First-principles data

r²SCAN+U run on tetragonal Fe2PaVO8 (space group I-4m2, tetragonal) finished: me* in the ab plane = 14 mₑ, effective electron mass in the c direction = 5.7 mₑ
r2SCAN run on monoclinic AuScS2 (space group C2/m, monoclinic) finished: me*[010] = 0.32 mₑ, electron m* at 10° relative to the c axis = 0.55 mₑ, me* (10° from a*) = 0.73 mₑ
r²SCAN+rVV10 run on IrI4 (space group C2/m) finished: me* at 10° from [10−1] = 1.1 mₑ, me* at 19° from [101] = 1.2 mₑ, me*[010] = 3.8 mₑ
r2SCAN run on orthorhombic RbLaF4 (space group Pnma, orthorhombic) finished: me*[010] = 26 mₑ
r²SCAN+rVV10 run on monoclinic C12H10N2 (space group Pc, monoclinic) finished: me* (5° from [100]) = 0.63 mₑ, me*[010] = 3.1 mₑ, electron effective mass at 5° from the normal to the ab plane = 6.2 mₑ
r²SCAN+U run on LiCoPO4 (space group Pnma) finished: me*[010] = 10 mₑ, a-axis electron effective mass = 21 mₑ
r2SCAN run on trigonal Dy2O2(CN2) (space group P-3m1, trigonal) finished: me* in the ab plane = 0.61 mₑ, effective electron mass in the c direction = 1.3 mₑ
r²SCAN+rVV10 run on monoclinic Cs2Cr2USe6 (space group C2/m, monoclinic) finished: me*[010] = 0.88 mₑ, a-axis electron effective mass = 1.1 mₑ
r²SCAN+U run on trigonal SrMnSeO6 (space group P312, trigonal) finished: me* in the ab plane = 2.1 mₑ, effective electron mass in the c direction = 4.4 mₑ
r²SCAN+rVV10 run on NpH2Cl8 (space group C2/m) finished: me*[010] = 12 mₑ, me* (2° from [100]) = 18 mₑ
r²SCAN+rVV10 run on triclinic KTcH2Br8 (space group P-1, triclinic) finished: a-axis electron effective mass = 1.1 mₑ
r²SCAN+U run on Mn3V2O8 (space group Cmce) finished: effective electron mass in the c direction = 5.6 mₑ, a-axis electron effective mass = 6.3 mₑ, me*[010] = 31 mₑ
r²SCAN+rVV10 run on ZnMnIn4S8 (space group Cm) finished: me*[010] = 0.21 mₑ, electron m* at 5° relative to the c axis = 0.22 mₑ, me* (5° from a*) = 0.24 mₑ
r²SCAN+rVV10 run on C16H13NO3 (space group P-1) finished: electron effective mass at 24° from the normal to the ac plane = 2.8 mₑ, me* at 7° from [011] = 4.2 mₑ
r²SCAN+U run on monoclinic BaV2MoO8 (space group C2/m, monoclinic) finished: me*[010] = 6.0 mₑ, me* (2° from [100]) = 24 mₑ
r²SCAN+U+rVV10 run on trigonal LiTl2CrCl6 (space group P-3m1, trigonal) finished: me* in the ab plane = 2.4 mₑ